Relaxed structures from a DFT study of S on N's site next to Si on B's site in BN (F-43m)

They can include metastable forms and reference structures, such as a clean host or a free molecule. Learned potentials proposed many of the starting structures, and made any amorphous part.

A periodic cell (B127N127SSi, charge +2), relaxed in r2SCAN:
256
Lattice="-7.2192 7.2192 7.2192 7.2192 -7.2192 7.2192 7.2192 7.2192 -7.2192" pbc="T T T"
B 7.213 5.421 -5.415
N 4.514 4.519 -4.504
N 8.117 4.513 -4.51
N 6.315 6.319 -4.51
N 4.51 8.118 -4.507
B 3.614 3.609 -3.607
B 7.213 3.609 -3.602
B 5.413 5.418 -3.605
B 8.991 5.412 -3.611
B 3.614 7.217 -3.608
B 7.207 7.225 -3.613
B 5.411 9.022 -3.606
N 4.513 2.707 -2.706
N 2.711 4.51 -2.708
N 6.315 4.513 -2.704
N 9.881 4.468 -2.693
N 4.512 6.318 -2.705
N 8.114 6.318 -2.705
N 2.71 8.122 -2.705
N 6.314 8.121 -2.706
N 4.511 9.926 -2.705
B 1.821 3.595 -1.808
B 5.412 3.61 -1.804
B 8.985 3.572 -1.792
B 3.614 5.415 -1.807
B 7.207 5.411 -1.798
B 1.824 7.22 -1.803
B 5.412 7.218 -1.805
B 3.615 9.025 -1.803
B 1.824 10.849 -1.801
N 4.511 0.902 -0.903
N 11.73 0.901 -0.902
N 2.711 2.705 -0.907
N 6.311 2.705 -0.901
N 9.917 2.694 -0.893
N 0.923 4.494 -0.901
N 4.511 4.516 -0.906
N 8.107 4.504 -0.893
N 2.709 6.318 -0.901
N 6.314 6.317 -0.902
N 0.915 8.128 -0.895
N 4.512 8.119 -0.904
N 2.712 9.931 -0.899
N 0.906 11.738 -0.899
B 1.799 1.809 -0.011
B 5.41 1.808 -0.008
B 9.018 1.794 0.005
B 12.629 1.796 0.004
B 0.002 3.598 0.004
B 3.61 3.617 -0.01
B 7.207 3.605 0.005
B 10.814 3.57 0.037
B 1.823 5.411 0.006
B 5.411 5.417 -0.001
B 8.983 5.401 0.037
B 3.615 7.221 0.002
B 7.209 7.216 0.004
B 1.822 9.037 0.013
B 5.415 9.015 -0.008
B 0.012 10.848 0.013
B 0.072 7.221 0.074
N 11.732 -0.902 0.903
N 2.698 0.911 0.889
N 6.316 0.903 0.898
N 9.93 0.897 0.901
N 13.531 0.903 0.901
N 0.898 2.709 0.9
N 4.508 2.721 0.889
N 8.117 2.704 0.905
N 11.727 2.693 0.917
N -0.903 4.494 0.925
N 2.709 4.515 0.901
N 6.31 4.517 0.901
N 9.916 4.503 0.917
N 0.931 6.317 0.933
N 4.511 6.319 0.903
N 8.106 6.314 0.917
N -0.897 8.128 0.917
N 2.712 8.124 0.907
N 6.316 8.117 0.901
N 0.908 9.933 0.91
N 4.515 9.913 0.89
N -0.901 11.737 0.908
N 0.888 13.54 0.89
B 10.833 -1.803 1.806
B 1.766 0.012 1.768
B 5.416 0.003 1.773
B 9.041 -0.004 1.792
B 12.631 0 1.806
B -0.013 1.809 1.801
B 3.595 1.841 1.766
B 7.222 1.808 1.794
B 10.829 1.794 1.813
B -1.81 3.595 1.823
B 1.797 3.62 1.799
B 5.409 3.627 1.791
B 9.017 3.603 1.816
B 0.004 5.411 1.824
B 3.61 5.42 1.805
B 7.208 5.416 1.813
B -1.805 7.22 1.826
B 1.824 7.222 1.826
B 5.413 7.218 1.806
B 0.011 9.037 1.825
B 3.615 9.019 1.805
B -1.803 10.849 1.826
B 1.808 10.833 1.81
N 2.662 -0.89 2.664
N 6.355 -0.911 2.669
N 9.93 -0.905 2.706
N 0.887 0.911 2.7
N 4.502 0.942 2.669
N 8.142 0.903 2.69
N -0.909 2.705 2.713
N 2.697 2.721 2.698
N 6.316 2.729 2.69
N 9.928 2.705 2.711
N -2.711 4.51 2.713
N 0.899 4.515 2.711
N 4.509 4.517 2.706
N 8.119 4.515 2.711
N -0.903 6.318 2.711
N 2.713 6.32 2.715
N 6.312 6.316 2.712
N -2.707 8.122 2.712
N 0.905 8.124 2.714
N 4.513 8.121 2.709
N -0.901 9.931 2.714
N 2.707 9.923 2.709
B 5.561 -1.956 3.459
B 3.457 0.147 3.459
B 9.042 -1.815 3.6
B 7.279 -0.004 3.564
B 1.764 1.841 3.597
B 9.042 1.81 3.608
B 5.409 1.866 3.564
B -3.609 3.61 3.616
B -0.012 3.617 3.611
B 3.598 3.628 3.6
B 7.223 3.628 3.608
B -1.809 5.415 3.616
B 1.803 5.42 3.612
B 5.411 5.42 3.611
B -3.61 7.217 3.616
B 0 7.221 3.617
B 3.613 7.219 3.615
B 7.216 7.217 3.614
B -1.805 9.025 3.617
B 1.802 9.019 3.617
B 5.419 9.013 3.607
B 3.606 10.797 3.608
S 4.442 -0.971 4.444
N 6.42 1.006 4.429
N 6.355 -2.746 4.504
N 8.13 -0.905 4.51
N 2.667 0.942 4.504
N 0.886 2.721 4.51
N 4.508 2.717 4.51
N 8.15 2.737 4.513
N -4.506 4.519 4.516
N -0.908 4.516 4.512
N 2.704 4.517 4.511
N 6.316 4.515 4.514
N -2.707 6.318 4.514
N 0.901 6.319 4.513
N 4.512 6.318 4.514
N 8.12 6.317 4.515
N -4.509 8.118 4.512
N -0.906 8.119 4.514
N 2.707 8.121 4.515
N 6.316 8.12 4.513
N 0.888 9.913 4.517
N 4.512 9.921 4.514
B 5.416 -3.642 5.418
B 7.279 -1.852 5.411
B 1.771 0.003 5.418
B -0.01 1.808 5.412
B 3.562 1.866 5.411
B 7.291 1.878 5.417
B -1.806 3.61 5.413
B 1.79 3.627 5.411
B 5.414 3.63 5.416
B -3.607 5.419 5.415
B -0.004 5.417 5.413
B 3.609 5.42 5.413
B 7.219 5.421 5.417
B -1.807 7.218 5.414
B 1.804 7.218 5.415
B 5.412 7.218 5.414
B -3.608 9.022 5.413
B -0.01 9.015 5.417
B 3.605 9.013 5.421
B 3.457 -1.956 5.563
Si 5.579 0.166 5.581
N 6.316 -4.517 6.318
N 0.896 0.903 6.318
N -0.903 2.705 6.313
N 2.688 2.729 6.318
N 6.322 2.721 6.324
N -2.706 4.513 6.317
N 0.899 4.517 6.312
N 4.512 4.515 6.318
N -4.513 6.319 6.317
N -0.904 6.317 6.316
N 2.71 6.317 6.314
N 6.313 6.318 6.315
N 0.899 8.117 6.318
N 4.502 -2.746 6.357
N 6.42 -0.987 6.422
N 2.667 -0.911 6.357
N 4.427 1.006 6.422
B 1.792 1.808 7.224
B -3.604 3.609 7.215
B 0.003 3.605 7.209
B 3.606 3.628 7.225
B -5.417 5.421 7.215
B -1.801 5.411 7.209
B 1.811 5.416 7.209
B 5.415 5.421 7.221
B -3.615 7.225 7.209
B 0.002 7.216 7.211
B 3.612 7.217 7.218
B 7.209 7.221 7.211
B 5.409 -1.852 7.281
B 3.562 -0.005 7.281
B 5.415 1.878 7.293
N 4.508 -0.905 8.132
N 2.688 0.903 8.144
N 0.903 2.704 8.119
N -4.512 4.513 8.119
N -0.895 4.504 8.109
N 2.709 4.515 8.121
N -2.707 6.318 8.117
N 0.915 6.314 8.108
N 4.511 2.737 8.152
B 3.598 -1.815 9.044
B 1.79 -0.004 9.043
B 0.003 1.794 9.02
B 3.606 1.81 9.044
B -1.794 3.572 8.987
B 1.814 3.603 9.019
B -3.613 5.412 8.993
B 0.035 5.401 8.985
N 2.704 -0.905 9.932
N 0.899 0.897 9.932
N -0.895 2.693 9.919
N 2.709 2.705 9.93
N -2.696 4.468 9.883
N 0.915 4.503 9.918
B 1.804 -1.803 10.835
B 1.811 1.794 10.831
B 0.035 3.57 10.816
N 0.915 2.693 11.729
B 1.804 0 12.633
B 0.002 1.796 12.631
N 0.899 0.903 13.532

A periodic cell (B127N127SSi, charge +1, net moment 1 μB), relaxed in r2SCAN:
256
Lattice="-7.2192 7.2192 7.2192 7.2192 -7.2192 7.2192 7.2192 7.2192 -7.2192" pbc="T T T"
B 7.213 5.42 -5.413
N 4.512 4.52 -4.503
N 8.119 4.514 -4.509
N 6.314 6.319 -4.51
N 4.511 8.118 -4.508
B 3.611 3.611 -3.607
B 7.213 3.61 -3.604
B 5.411 5.418 -3.605
B 9 5.414 -3.609
B 3.612 7.218 -3.609
B 7.208 7.223 -3.612
B 5.411 9.021 -3.605
N 4.512 2.707 -2.706
N 2.71 4.51 -2.707
N 6.314 4.513 -2.704
N 9.89 4.476 -2.695
N 4.511 6.318 -2.705
N 8.113 6.317 -2.706
N 2.712 8.123 -2.708
N 6.313 8.121 -2.706
B 1.822 3.594 -1.805
B 5.411 3.61 -1.804
B 8.992 3.579 -1.796
B 3.612 5.415 -1.805
B 7.208 5.411 -1.8
B 1.824 7.222 -1.801
B 5.411 7.219 -1.804
B 3.612 9.026 -1.804
B 1.82 10.845 -1.804
N 2.713 2.702 -0.906
N 6.312 2.705 -0.903
N 9.917 2.693 -0.895
N 0.93 4.484 -0.9
N 4.511 4.515 -0.906
N 8.107 4.504 -0.895
N 2.712 6.315 -0.9
N 6.313 6.318 -0.902
N 0.94 8.128 -0.895
N 4.512 8.119 -0.904
N 2.715 9.934 -0.9
N 0.908 11.74 -0.9
B 1.801 1.806 -0.008
B 5.411 1.808 -0.008
B 9.02 1.795 0.002
B 12.63 1.796 0.004
B 0.005 3.596 0.007
B 3.61 3.615 -0.008
B 7.209 3.607 0.002
B 10.816 3.573 0.032
B 1.819 5.411 0.007
B 5.411 5.418 -0.002
B 8.986 5.403 0.032
B 0.045 7.23 0.047
B 3.612 7.219 0.003
B 7.209 7.217 0.004
B 1.826 9.032 0.009
B 5.414 9.017 -0.006
B 0.007 10.851 0.009
N 11.731 -0.902 0.903
N 2.698 0.909 0.889
N 6.317 0.904 0.896
N 9.932 0.898 0.898
N 13.531 0.901 0.901
N 0.901 2.704 0.903
N 4.509 2.72 0.888
N 8.12 2.707 0.9
N 11.728 2.691 0.916
N -0.902 4.484 0.932
N 2.71 4.513 0.903
N 6.311 4.519 0.898
N 9.917 4.504 0.915
N 0.929 6.315 0.931
N 4.511 6.318 0.903
N 8.105 6.315 0.916
N -0.897 8.128 0.942
N 2.715 8.123 0.91
N 6.315 8.118 0.901
N 0.907 9.932 0.909
N 4.514 9.916 0.892
N -0.902 11.74 0.91
N 0.89 13.54 0.892
B 10.831 -1.803 1.807
B 1.773 0.008 1.775
B 5.415 0.002 1.775
B 9.041 -0.001 1.79
B 12.63 -0.001 1.806
B -0.011 1.806 1.803
B 3.597 1.836 1.769
B 7.224 1.811 1.792
B 10.829 1.796 1.811
B -1.807 3.594 1.824
B 1.8 3.617 1.802
B 5.412 3.628 1.79
B 9.019 3.606 1.813
B 0.005 5.411 1.821
B 3.611 5.417 1.807
B 7.209 5.416 1.811
B -1.803 7.222 1.826
B 1.82 7.219 1.822
B 5.413 7.217 1.806
B 0.007 9.032 1.828
B 3.614 9.019 1.806
B -1.806 10.845 1.822
B 1.806 10.831 1.808
N 2.67 -0.891 2.672
N 6.354 -0.915 2.662
N 9.929 -0.903 2.706
N 0.887 0.909 2.7
N 4.498 0.941 2.662
N 8.149 0.904 2.68
N -0.908 2.702 2.715
N 2.698 2.719 2.7
N 6.318 2.736 2.68
N 9.93 2.707 2.709
N -2.709 4.51 2.712
N 0.901 4.513 2.712
N 4.51 4.516 2.706
N 8.12 4.516 2.709
N -0.902 6.315 2.714
N 2.714 6.318 2.716
N 6.312 6.317 2.711
N -2.71 8.123 2.714
N 0.908 8.123 2.717
N 4.513 8.12 2.71
N -0.902 9.934 2.717
N 2.708 9.925 2.71
B 5.549 -1.938 3.478
B 3.475 0.136 3.478
B 9.034 -1.81 3.605
B 7.269 0.004 3.553
B 1.767 1.836 3.599
B 9.038 1.811 3.607
B 5.418 1.856 3.553
B -3.609 3.611 3.613
B -0.01 3.615 3.612
B 3.603 3.621 3.605
B 7.225 3.625 3.607
B -1.807 5.415 3.614
B 1.805 5.417 3.613
B 5.412 5.418 3.611
B -3.611 7.218 3.614
B 0.001 7.219 3.614
B 3.612 7.217 3.614
B 7.215 7.217 3.614
B -1.806 9.026 3.614
B 1.804 9.019 3.616
B 5.417 9.014 3.607
B 3.608 10.806 3.61
N 6.417 1.003 4.363
N 6.354 -2.754 4.5
S 4.5 -0.913 4.502
N 8.125 -0.904 4.511
N 2.659 0.941 4.5
N -2.708 2.707 4.514
N 0.885 2.72 4.511
N 4.509 2.712 4.511
N 8.148 2.735 4.511
N -4.505 4.52 4.514
N -0.908 4.515 4.513
N 2.704 4.516 4.512
N 6.317 4.518 4.511
N -2.707 6.318 4.513
N 0.901 6.318 4.513
N 4.512 6.317 4.514
N -4.51 8.118 4.513
N -0.906 8.119 4.514
N 2.708 8.12 4.515
N 6.315 8.119 4.514
N 0.89 9.916 4.517
N 4.511 9.919 4.513
B 5.415 -3.64 5.417
B 7.269 -1.862 5.42
B 1.773 0.002 5.417
B -0.01 1.808 5.413
B 3.551 1.856 5.42
B 7.264 1.851 5.426
B -1.807 3.61 5.413
B 1.788 3.628 5.414
B 5.417 3.63 5.419
B -3.607 5.418 5.413
B -0.004 5.418 5.413
B 3.609 5.418 5.414
B 7.22 5.418 5.416
B -1.806 7.219 5.413
B 1.804 7.217 5.415
B 5.413 7.217 5.415
B -3.607 9.021 5.413
B -0.008 9.017 5.416
B 3.605 9.014 5.419
B 3.475 -1.938 5.551
Si 5.687 0.274 5.69
N 6.317 -4.519 6.319
N 0.894 0.904 6.319
N -0.905 2.705 6.314
N 2.678 2.736 6.32
N 6.322 2.746 6.324
N -2.706 4.513 6.316
N 0.896 4.519 6.313
N 4.509 4.518 6.319
N -4.512 6.319 6.316
N -0.904 6.318 6.315
N 2.709 6.317 6.314
N 6.313 6.318 6.315
N -2.708 8.121 6.315
N 0.899 8.118 6.317
N 4.512 8.119 6.317
N 4.498 -2.754 6.356
N 6.417 -1.053 6.419
N 2.659 -0.915 6.356
N 4.36 1.003 6.419
B 1.79 1.811 7.226
B -3.606 3.61 7.215
B 0 3.607 7.211
B 3.605 3.625 7.227
B -5.415 5.42 7.215
B -1.802 5.411 7.21
B 1.809 5.416 7.211
B 5.414 5.418 7.222
B -3.614 7.223 7.21
B 0.002 7.217 7.211
B 3.612 7.217 7.217
B 7.211 7.219 7.213
B 5.418 -1.862 7.271
B 3.551 0.004 7.271
B 5.425 1.851 7.266
N 4.509 -0.904 8.127
N 0.898 2.707 8.122
N -4.511 4.514 8.121
N -0.897 4.504 8.109
N 2.707 4.516 8.122
N -2.708 6.317 8.115
N 0.914 6.315 8.107
N 2.678 0.904 8.151
N 4.509 2.735 8.15
B 3.603 -1.81 9.036
B 1.788 -0.001 9.043
B 0 1.795 9.022
B 3.605 1.811 9.04
B -1.798 3.579 8.994
B 1.811 3.606 9.021
B -3.611 5.414 9.002
B 0.03 5.403 8.988
N 2.704 -0.903 9.931
N 0.896 0.898 9.934
N -0.897 2.693 9.919
N 2.707 2.707 9.932
N -2.697 4.476 9.892
N 0.913 4.504 9.919
B 1.805 -1.803 10.833
B 1.809 1.796 10.831
B 0.03 3.573 10.818
N 0.901 -0.902 11.733
N 0.914 2.691 11.73
B 1.804 -0.001 12.632
B 0.002 1.796 12.632
N 0.899 0.901 13.533

A periodic cell (B127N127SSi), relaxed in r2SCAN:
256
Lattice="-7.2192 7.2192 7.2192 7.2192 -7.2192 7.2192 7.2192 7.2192 -7.2192" pbc="T T T"
N 6.314 8.115 -6.314
B 7.214 5.421 -5.413
N 8.118 4.521 -4.51
N 6.312 6.318 -4.51
B 7.208 3.633 -3.604
B 5.405 5.421 -3.607
B 7.219 7.214 -3.608
B 5.405 9.009 -3.61
N 4.504 2.709 -2.708
N 8.116 2.727 -2.696
N 6.314 4.522 -2.705
N 4.504 6.317 -2.706
N 6.315 8.111 -2.707
B 7.213 1.809 -1.803
B 10.83 1.83 -1.782
B 5.415 3.608 -1.812
B 9.024 3.621 -1.799
B 3.6 5.41 -1.806
B 7.224 5.417 -1.808
B 5.418 7.217 -1.816
B 3.612 9.037 -1.822
N 8.118 0.903 -0.901
N 11.73 0.904 -0.896
N 2.715 2.674 -0.919
N 6.319 2.703 -0.904
N 9.927 2.719 -0.894
N 4.521 4.498 -0.915
N 8.125 4.516 -0.901
N 2.689 6.31 -0.896
N 6.327 6.315 -0.913
N 4.525 8.125 -0.926
N 2.718 9.982 -0.941
B 1.808 9.104 -0.085
B 0.004 -0.001 0.006
B 7.217 -0.004 0.005
B 10.824 0.003 0.004
B 1.808 1.789 -0.003
B 5.427 1.784 -0.002
B 9.023 1.808 0.002
B 12.63 1.799 0.004
B 3.646 3.541 -0.026
B 7.226 3.606 -0.005
B 1.819 5.261 -0.014
B 5.44 5.404 -0.03
B 3.629 7.224 -0.047
B 0.029 7.526 0.03
N 2.778 8.213 0.788
N 0.904 -0.901 0.906
N 4.511 -0.904 0.907
N 8.117 -0.902 0.904
N 11.722 -0.898 0.903
N 2.71 0.892 0.904
N 6.325 0.892 0.903
N 9.919 0.9 0.902
N 0.904 2.684 0.906
N 4.54 2.668 0.896
N 8.125 2.706 0.9
N 11.717 2.691 0.904
N 2.782 4.392 0.865
N 6.327 4.504 0.893
N 4.547 6.304 0.862
N 0.887 9.968 0.889
N 0.962 5.837 0.964
Si 1.382 7.37 1.384
B 3.733 5.271 1.674
B 3.61 -1.803 1.809
B 7.217 -1.803 1.81
B 10.814 -1.794 1.809
B 1.808 -0.006 1.809
B 5.418 -0.007 1.809
B 9.019 0.001 1.807
B 12.628 -0.001 1.807
B -0.004 1.789 1.81
B 3.621 1.781 1.806
B 7.227 1.798 1.804
B 10.821 1.799 1.803
B 1.817 3.552 1.819
B 5.445 3.575 1.797
B 9.027 3.614 1.798
B -0.016 5.261 1.82
B 7.225 5.415 1.794
B 5.429 7.219 1.797
B -0.087 9.104 1.81
B 3.621 9.053 1.787
B 1.795 10.845 1.797
N 4.512 -2.705 2.711
N 8.119 -2.703 2.712
N 11.713 -2.689 2.71
N 2.711 -0.904 2.712
N 6.318 -0.903 2.711
N 9.917 -0.898 2.71
N 0.903 0.892 2.712
N 4.516 0.893 2.709
N 8.123 0.903 2.706
N 11.722 0.895 2.707
N -0.92 2.674 2.717
N 2.716 2.676 2.718
N 6.329 2.698 2.701
N 9.925 2.711 2.7
N 4.549 4.472 2.699
N 8.122 4.524 2.692
N -0.898 6.31 2.69
S 2.688 6.32 2.689
N 6.318 6.318 2.7
N 4.54 8.153 2.709
N 2.698 9.929 2.7
N -0.942 9.982 2.72
N 0.864 4.392 2.784
N 0.786 8.213 2.78
B 3.609 -3.604 3.611
B 7.222 -3.602 3.615
B 10.819 -3.604 3.61
B 1.807 -1.803 3.612
B 5.418 -1.803 3.621
B 9.018 -1.801 3.616
B 3.617 -0.007 3.618
B 7.217 0.003 3.614
B 10.821 0.002 3.609
B 1.804 1.781 3.622
B 5.415 1.799 3.607
B 9.022 1.817 3.6
B -0.027 3.541 3.648
B 3.611 3.583 3.613
B 7.224 3.626 3.59
B -1.807 5.41 3.602
B 5.43 5.414 3.606
B -0.048 7.224 3.63
B -1.824 9.037 3.613
B 1.785 9.053 3.622
B 1.673 5.271 3.735
B 3.723 7.327 3.725
N 4.514 -4.504 4.516
N 2.709 -2.705 4.514
N 6.32 -2.702 4.522
N 9.921 -2.711 4.511
N 0.905 -0.904 4.513
N 4.52 -0.901 4.521
N 8.119 -0.896 4.516
N 2.708 0.893 4.518
N 6.312 0.914 4.502
N 9.927 0.912 4.504
N -2.709 2.709 4.505
N 0.894 2.668 4.541
N 4.51 2.706 4.511
N 8.12 2.749 4.476
N -0.916 4.498 4.522
N 6.316 4.523 4.503
N -2.707 6.317 4.506
N 0.86 6.304 4.548
N 4.544 6.326 4.546
N -0.928 8.125 4.527
N 2.707 8.153 4.542
N 2.697 4.472 4.55
B 5.419 -3.602 5.42
B 9.02 -3.64 5.395
B 3.619 -1.803 5.42
B 7.228 -1.79 5.443
B 1.807 -0.007 5.42
B 5.434 0.004 5.436
B 9.006 0.021 5.402
B -0.004 1.784 5.428
B 3.605 1.799 5.416
B 7.209 1.856 5.357
B -1.813 3.608 5.417
B 1.795 3.575 5.447
B 5.407 3.624 5.409
B 9.025 3.643 5.386
B -3.608 5.421 5.406
B -0.031 5.404 5.441
B 3.605 5.414 5.432
B 7.221 5.424 5.409
B -1.817 7.217 5.42
B 1.796 7.219 5.43
B 5.436 7.223 5.438
B -3.612 9.009 5.407
N 8.119 1.02 6.206
N 6.312 -4.529 6.314
N 8.126 -2.774 6.281
N 4.52 -2.702 6.322
N 2.71 -0.903 6.319
N 0.901 0.892 6.326
N 4.5 0.914 6.313
N -0.906 2.703 6.321
N 2.699 2.698 6.331
N 6.298 2.742 6.299
N -2.706 4.522 6.316
N 0.891 4.504 6.329
N 4.501 4.523 6.318
N 8.119 4.53 6.306
N -4.512 6.318 6.313
N -0.915 6.315 6.328
N 2.699 6.318 6.319
N 6.324 6.322 6.325
N -6.316 8.115 6.316
N -2.709 8.111 6.317
N 6.349 -0.871 6.351
B 3.614 -3.602 7.224
B 7.212 -3.64 7.213
B 1.809 -1.803 7.219
B 5.442 -1.79 7.23
B 0.003 -0.004 7.218
B 3.612 0.003 7.219
B -1.804 1.809 7.214
B 1.802 1.798 7.228
B 5.356 1.856 7.211
B -3.605 3.633 7.209
B -0.007 3.606 7.227
B 3.589 3.626 7.226
B 7.204 3.637 7.206
B -5.415 5.421 7.216
B -1.809 5.417 7.226
B 1.792 5.415 7.226
B 5.408 5.424 7.222
B -3.61 7.214 7.22
N 6.28 -2.774 8.128
N 2.71 -2.703 8.12
N 0.903 -0.902 8.118
N 4.514 -0.896 8.121
N -0.903 0.903 8.119
N 2.705 0.903 8.124
N 6.204 1.019 8.121
N -2.697 2.727 8.117
N 0.898 2.706 8.126
N 4.474 2.749 8.121
N -4.512 4.521 8.12
N -0.903 4.516 8.126
N 2.691 4.524 8.124
N 6.304 4.53 8.12
B 5.394 -3.64 9.022
B 3.614 -1.801 9.019
B 1.806 0.001 9.02
B 5.4 0.021 9.008
B 0.001 1.808 9.025
B 3.599 1.817 9.024
B -1.801 3.621 9.025
B 1.797 3.614 9.029
B 5.385 3.643 9.027
N 4.509 -2.712 9.922
N 2.708 -0.898 9.919
N 0.901 0.9 9.921
N 4.503 0.912 9.928
N -0.895 2.719 9.928
N 2.699 2.711 9.927
B 3.609 -3.604 10.821
B 1.807 -1.794 10.816
B 0.003 0.003 10.825
B 3.608 0.002 10.823
B -1.784 1.83 10.831
B 1.801 1.799 10.822
N 2.708 -2.689 11.714
N 0.902 -0.898 11.724
N -0.897 0.904 11.732
N 2.706 0.895 11.724
N 0.902 2.691 11.719
B 1.805 -0.001 12.629
B 0.002 1.799 12.632
